Calculated properties

C3H9IN6O in P-1 by r2SCAN+rVV10 => magnitude of the I quadrupole coupling constant 102 MHz, maximum iodine nuclear quadrupole resonance (NQR) frequency 28.7 MHz
Ti5Ga3 in I4/mcm by r²SCAN => average Ti Bader charge 0.98 e, average Ga Bader charge -1.64 e
HfCl2F2 in P2/c by r2SCAN+rVV10 => E(VB) − E(VB−1) 0.00 eV
Mn3Pd4Cu in Fmmm by r²SCAN => logarithmic volume derivative of the magnetic moment 0.36, bulk modulus B 148 GPa
NbVGa2 in P4/mmm by r²SCAN => Bader volume averaged over Nb sites 16.1 Å³, Bader volume averaged over V sites 11.9 Å³, Bader volume averaged over Ga sites 16.5 Å³
BaFe2AsP in I4mm by r²SCAN => DOS(E_F) 0.10 per eV per atom
La2Pd2SbAs in P-6m2 by r²SCAN => average volume per atom 24.1 Å^3/atom
CePuRh2P2 in P-3m1 by r²SCAN => magnetic moment per atom 0.00 Bohr magnetons per atom
Ta5WAs2 in Immm by r²SCAN => DOS(E_F) 0.63 per eV per atom
Fe4Co in R-3m by r²SCAN => unscreened plasma energy of the conduction electrons 6.10 eV, unscreened plasma energy (minimum over polarisation directions) 5.89 eV, lowest plasmon energy ħω_pl 7.00 eV, negative of the ratio of the real to the imaginary part of the permittivity at 633 nm 0.12, total solar absorptance of an opaque surface 38 %, visible light transmittance of a 10 nm film 24 %
Mg4SnSe6 in Cc by r2SCAN+rVV10 => 5s orbital population per Sn atom (occupied states) 1.2, centroid of the occupied Sn 5s PDOS (E_VBM = 0) -7.88 eV, 5p orbital population per Sn atom (occupied states) 2.2, 4p orbital population per Se atom (occupied states) 5.1, centroid of the occupied Se 4p PDOS (E_VBM = 0) -1.79 eV
NaPuO2(CO3) in P63/mmc by r²SCAN => conduction-band density-of-states effective mass 14 m₀, electron effective density of states (Nc) at 300 K 1.3e+21 cm^-3, energy difference from the first conduction band to the next with the same spin 0.00 eV, effective hole mass 39 m₀, m_dh* 30 m₀, valence-band effective DOS at 300 K 4.1e+21 cm^-3
RhPb2 in I4/mcm by r²SCAN => calculated band-gap energy 0.00 eV; vs experiment: band gap = 0 eV (C16, a metal, no gap)
KCdZnBr5 in C2/c by r2SCAN+rVV10 => Bader volume averaged over K sites 22.4 Å³, Bader volume averaged over Cd sites 17.3 Å³, Bader volume averaged over Zn sites 13.8 Å³, Bader volume averaged over Br sites 38.6 Å³
Sr2Au4SnSb3 in P-4m2 by r2SCAN+rVV10 => ε_2 at 0.5 eV excluding the intraband (Drude) term 71, ε_2 at 0.75 eV excluding the intraband (Drude) term 26, ε_2 at 1 eV excluding the intraband (Drude) term 15, ε_2 at 1.25 eV excluding the intraband (Drude) term 16, ε_2 at 1.5 eV excluding the intraband (Drude) term 12, ε_2 at 2 eV excluding the intraband (Drude) term 17
Co2TeSeBr2 in Pmm2 by r2SCAN+rVV10 => DOS(E_F) 0.16 per eV per atom
Pt6AgZn10 in P-31m by r²SCAN => plasma frequency 5.60 eV, root-mean-square Fermi velocity 7.68 ×10⁵ m/s, electrical resistivity times electron MFP 12.8 ×10⁻¹⁶ Ω m², ω_p,min 5.55 eV, max. plasma freq. 5.70 eV, electrical resistivity times electron mean free path (ρ·λ) for transport along the best axis 12.0 ×10⁻¹⁶ Ω m²
β-Zr by r²SCAN => R(450 nm) 43 %, R(550 nm) 44 %, R(633 nm) 58 %, R(650 nm) 61 %
Ca3AuAl3Sn2 in P-62m by r²SCAN => R(450 nm) 56 %, R(550 nm) 59 %, R(633 nm) 59 %, R(650 nm) 57 %
La3Co2In4 in P-6 by r²SCAN => Bader volume averaged over La sites 23.8 Å³, Bader volume averaged over Co sites 20.2 Å³, Bader volume averaged over In sites 27.7 Å³
La4PdZn3 in P4/mmm by r²SCAN => colour parameter L* 81, CIELAB red-green coordinate a* -3, colour coordinate b* 0.00, CIELAB chroma C* 3
BaYPd2P2 in P-3m1 by r²SCAN => colour parameter L* 74, CIELAB red-green coordinate a* -7, colour coordinate b* 19, CIELAB chroma C* 20
KFeUSe3 in Cmcm by r2SCAN+rVV10 => average volume per atom 26.3 Å^3/atom
gillespite (BaFeSi4O10) by r2SCAN+U => saturation magnetic polarisation J_s 0.20 T
Ag3Br2Cl4 in C2/m by r2SCAN+rVV10 shifted to the HSE06 gap => calculated absorption edge offset above E_g 0.29 eV, direct optical absorption onset E_onset at 10 μm⁻¹ 1.43 eV, direct absorption coefficient at 589 nm 1.0 per μm, photovoltaic efficiency limit of a 0.5 μm film from direct optical transitions 23.4 %
C3H9Cl4SSb in C2/c by r2SCAN+rVV10 => linear pressure coefficient of E_g -128 meV/GPa, calculated dE_g/d ln V 1.80 eV, calculated a_V (lowest direct gap) 1.75 eV, bulk modulus B 14.1 GPa
La5AgTe4 in Immm by r2SCAN+rVV10 => average volume per atom 33.2 Å^3/atom
Ca2Au4Al3Ge in P-4m2 by r²SCAN => shear modulus μ 26.0 GPa, E 70.9 GPa, Poisson's ratio (μ) 0.36, calculated density 8.41 g/cc, bulk modulus B 86.0 GPa, universal anisotropy 0.32
CsGa3(SeO3)2F6 in P63mc by r²SCAN => Cs-site V_zz 0.91 ×10²¹ V/m², EFG asymmetry parameter η at the Cs site 0.00, magnitude of the Cs quadrupole coupling constant 0.076 MHz, maximum cesium nuclear quadrupole resonance (NQR) frequency 0.016 MHz, Ga-site V_zz -7.68 ×10²¹ V/m², EFG asymmetry parameter η at the Ga site 0.00
YCoRh2B in P4/mmm by r²SCAN => Y 4d projected DOS at the Fermi level (states/eV per Y atom) 0.051, Co 3d projected DOS at the Fermi level (states/eV per Co atom) 0.63, Rh 4d projected DOS at the Fermi level (states/eV per Rh atom) 0.36, B 2p projected DOS at the Fermi level (states/eV per B atom) 0.051
Fr2RbScCl6 in Fm-3m by r2SCAN+rVV10 => Bader volume averaged over Fr sites 46.3 Å³, Bader volume averaged over Rb sites 25.1 Å³, Bader volume averaged over Sc sites 9.4 Å³, Bader volume averaged over Cl sites 34.9 Å³
Ni5Cu in P4/mmm by r²SCAN => elastic stiffness constant C11 366 GPa, elastic stiffness constant C12 94.0 GPa, elastic stiffness constant C13 170 GPa, elastic stiffness constant C33 281 GPa, elastic stiffness constant C44 134 GPa, elastic stiffness constant C66 59.8 GPa